| crystal | symmetry | case | theory | remark | result |
|---|---|---|---|---|---|
| F-43m 3C-SiC with 1.56% As occupancy of the Si site (7.6×10²⁰ cm⁻³) | - | neutral dopants arranged periodically, fixed undoped r2SCAN cell, without spin-orbit interaction | HSE06 on r2SCAN geometries | not checked against measurements | v_doped/v_undoped (band velocity at the Fermi surface, supercell folding corrected) 1; band-unfolding weight on the Fermi surface 99 %; site-projected band weight on As (Fermi surface) 2.3 %; site-projected band weight at the Fermi surface (replaced atom, before doping) 1.1 % |
| Ir | No. 225 | H–vacancy complex, H coordinated by 3 Ir | RPBE on rescaled r2SCAN geometries | - | binding energy of interstitial hydrogen to the vacancy excluding ZPE (positive for attraction) 0.88 eV; zero-point-corrected vacancy binding energy E_bind of interstitial H (ZPE from r2SCAN, positive when binding is favorable) 0.79 eV |
| NiSi | Pnma | Pt on Si's site, rich limits set by the pure elements or spontaneous vacancies, ignoring other compounds | PBEsol on r2SCAN geometries | not checked against measurements; may not be converged with the cell's size | solution energy of Pt under Ni-rich conditions, relative to bulk Pt 0.32 eV; solution energy of Pt under Si-rich conditions, relative to bulk Pt 1.51 eV |
| amorphous In-Ga-Zn oxide (In:Ga:Zn = 2:2:1) | - | O atom (bonded to 2 In and 1 Ga; 2.90 Å from the defect) at interstitial H (charge -1; as H on metal; nearest metals Ga at 1.5 Å, Ga at 2.5 Å, In at 2.6 Å, In at 3.0 Å and In at 3.1 Å) | LAK on r2SCAN geometries | such values missed their lab check; a learned potential made the glass; usually not the lowest form at this charge; includes a lasting rearrangement of the glass | C_Q(¹⁷O) 4.70 MHz |
| scandium-doped wurtzite AlN (20.8% of cation sites) | - | fully relaxed Al38Sc10N48 supercell, one special quasi-random structure | PBEsol | the same calculation in r2SCAN+rVV10 missed its lab check | high-frequency dielectric constant perpendicular to the c axis 5.10; high-frequency relative permittivity ε∞ along c 5.36 |
| β-Si3N4(0001) surface with 6.0 NH2 groups and 6.0 NH groups per nm² | - | etch step (*N)2(*NH)SiCl + H2O(g) → (*N)2SiCl(OH)···*NH2 (H2O adding across the Si-N back bond (to *NH)), cell area 1.50 nm² | r2SCAN+rVV10 | - | Si-O distance at the transition state (a bond that the reaction forms) 1.84 Å; N-H distance at the transition state (a bond that the reaction forms) 1.32 Å; scissile O–H bond length in the transition structure 1.15 Å; TS imaginary frequency (lower bound) 1074 cm⁻¹ |
| clean (0001) surface of ruthenium | - | As atom (bonded to 3 Ru of the surface) of reacted AsH3 (split into As (on Ru) and 3 × H (on Ru)), adsorbate coverage of 0.99 per nm² | r2SCAN ΔSCF on r2SCAN+rVV10 geometries | its lab check passed, but had no case like this; its calibration, in a metal, may not carry over; other products may be lower | As 3d5/2 XPS peak position on a Fermi-referenced binding-energy scale calibrated with one measured line 40.18 eV |
| a-SiCN:H with 21 at.% H (modeled as Si46N32C26H28) | - | one HCl molecule, at the minimum-energy site of one simulation cell, centre 2.33 Å from the closest atom of the guest-free glass, closest contact H···H = 1.31 Å | PBE0-D3(BJ) on r2SCAN+rVV10 geometries | not checked against measurements; the glass is a bond-switching model; for the intact gas, which may also react with the glass | incorporation energy relative to the isolated gas species (negative if bound) -0.31 eV |
| amorphous InGaZnO4 | - | O atom (bonded to 1 In, 1 Ga and 2 Zn; 3.07 Å from the defect) at interstitial H (charge -1; as H on metal; nearest metals In at 1.9 Å, Ga at 2.0 Å, Zn at 2.6 Å, Ga at 3.1 Å and Zn at 3.4 Å) | r2SCAN | such values missed their lab check; a learned potential made the glass; usually not the lowest form at this charge | C_Q(¹⁷O) 2.71 MHz; asymmetry parameter of the nuclear quadrupole interaction 0.67 |
| monoclinic (P21/c) ZrO2 with Ga on 12.5% of the cation sites and F on 6.25% of the anion sites | - | stress-free, one quasi-random Zr28Ga4O60F4 cell | r2SCAN+rVV10 | - | effective coordination number of Ga 5.1; average length of bonds to Ga 1.974 Å; effective coordination number of Zr 6.5; average length of bonds to Zr 2.130 Å; effective coordination number of O 3.3; average length of bonds to O 2.111 Å |
| fluorinated wurtzite ZnO(10-10), with 11.9 F per nm² | - | reaction Zn* + 2 F* + H2O(g) → Zn vacancy + ZnF(OH)(g) + HF(g) at a top Zn atom (originally bonded to 4 F and 1 O), 1.34 nm² cell | RPBE//r2SCAN+rVV10 | r2SCAN+rVV10 missed its lab check on which materials etch; the surface is metastable, as it has a lower form | total reaction energy per atom removed 1.70 eV |
| the reaction HCO* → CO* + H* on Al-terminated Al3Ta(110) | - | - | harmonic transition-state theory on RPBE//rev-vdW-DF2 | - | log10 of the forward rate constant in s⁻¹ at 200 °C 4.0; log10 of the forward rate constant in s⁻¹ at 300 °C 5.7; log10 of the forward rate constant in s⁻¹ at 400 °C 6.8; log10 of the reverse rate constant in s⁻¹ at 300 °C, per site at unit coverages 4.7 |
| 4H-SiC | - | N_C–N_C, 4H polytype, charge 0, Cs symmetry, atom: the defect's N with the shorter distance to its nearest Si, with 3 Si as neighbours | r2SCAN | - | on-site force constant along the stiffest axis (all other atoms fixed) 26.9 eV/Å²; on-site IFC (intermediate axis, other atoms fixed) 25.3 eV/Å²; on-site IFC (softest axis, other atoms fixed) 9.79 eV/Å² |
| the gas-phase dissociative ionization e⁻ + Co(allyl) → Co⁺ + allyl + 2 e⁻ | - | - | PBE0-D3(BJ)//ωB97X-D3(BJ) | not checked against measurements | reaction threshold energy from thermochemistry at 0 K 9.35 eV |
| Al | No. 225 | uniaxial tension along [100] superimposed on a constant hydrostatic pressure of 8 GPa, other stress components relaxed, stress and strain relative to the hydrostatic state | PBEsol | not checked against measurements; in r2SCAN an instability sets in before the peak | ideal tensile strength (first maximum of the true stress) 21.2 GPa; engineering strain corresponding to the ideal tensile strength 40 % |
| gas-phase dissociative ionization e⁻ + Ga(MeCp) → Ga + MeCp⁺ + 2 e⁻ | - | - | ωB97M-V//ωB97X-D3(BJ) | not checked against measurements; a ground state's spin is unsure | reaction threshold energy from thermochemistry at 0 K 11.50 eV |
| N(CH3)2* dissociation to CH3NCH2* + H* at the (110) surface of tungsten | - | - | harmonic transition-state theory on rev-vdW-DF2 | this method missed its lab check on barriers | log10 of the forward rate constant in s⁻¹ at 200 °C 8.7; log10 of the forward rate constant in s⁻¹ at 300 °C 9.4; log10 of the forward rate constant in s⁻¹ at 400 °C 9.9; log10 of the reverse rate constant in s⁻¹ at 300 °C, per site at unit coverages 0.4 |
| Si(100)-(2×1), with one Cl on each dimer atom | - | reacted MeCHO (inserted into a surface Si-Si bond), coverage 0.85 per nm² | r2SCAN on r2SCAN+rVV10 geometries | other products may be lower | vacuum-level shift upon adsorption (vs. the adsorbate-free surface) -0.32 eV |
| amorphous SiO2 with 4.1 Si-CH3 groups/nm² | - | C atom (in C11H20O2; bonded to H and 2 C) of reacted 2,2,6,6-tetramethyl-3,5-heptanedione (enol) (turned into C12H23O2 (with CH3 from the slab, on Si)), adsorbate coverage of 0.34 per nm² | r2SCAN on r2SCAN+rVV10 geometries | one small patch, and a learned potential made the glass; other products may be lower | net Bader charge of the carbon atom in the ground state -0.02 e; Bader charge of C with the core hole (hole charge included) -1.23 e; Bader electrons gained by the adsorbate upon core-hole creation (overestimates the charge transfer) 0.17 |
| the gas-phase reaction Bi(OEt)3 → Bi(OH)(OEt)2 + C2H4 | - | - | CCSD(T)//PBE0-D3(BJ) | not checked against measurements | 298 K reaction enthalpy 51.8 kJ mol⁻¹ |
| two-atom system of uncharged Ge and Y in free space | - | most stable electronic state found, E = 0 for the dissociated atoms | scalar-relativistic ωB97M-V | not checked against measurements | interaction potential at an internuclear distance of 0.7 Å 607.1 eV; interaction potential at an internuclear distance of 0.8 Å 363.1 eV; interaction potential at an internuclear distance of 0.9 Å 229.5 eV; interaction potential at an internuclear distance of 1 Å 149.9 eV; interaction potential at an internuclear distance of 1.1 Å 99.19 eV; interaction potential at an internuclear distance of 1.2 Å 65.84 eV |
| surface reaction Rh(C2H4)F5_ads → RhF5_ads + C2H4_ads at the Al/Rh-terminated (110) surface of RhAl | - | - | optB88-vdW//rev-vdW-DF2 | the same calculation in rev-vdW-DF2 missed its lab check; only an estimate, as no saddle converged; further bonds break past the saddle | forward activation barrier from the adsorbed reactant 1.08 eV |
| hydrogenated amorphous silicon carbonitride (SiCN:H) with 39% H (modelled as Si36N22C28H54) | - | reaction Si-N + HCl → Si-Cl + H-N of one molecule with one Si-N bond, at one 1.77 Å bond picked for a low transition state, with the attacked Si bonded to 1 H, 1 N and 2 C, and the leaving N to 1 H and 2 Si at angles of 114° and 121° to the bond, in the product | r2SCAN+rVV10 | the glass is a bond-switching model | distance between the attacked Si and the leaving N 4.09 Å; interatomic distance from the attacked Si center to the Cl of the reacting molecule 2.12 Å; interatomic distance between the reacting molecule's Cl and the migrating H 2.81 Å; r(leaving N···transferred H) 1.02 Å |
| baddeleyite-type HfO2 | - | Mo_i defect, most stable geometry for each charge state | r2SCAN | not checked against measurements | relaxation volume at charge +1, Fermi level at the top of the valence band 17.2 Å^3; relaxation volume at charge +1, Fermi level at the bottom of the conduction band 18.1 Å^3 |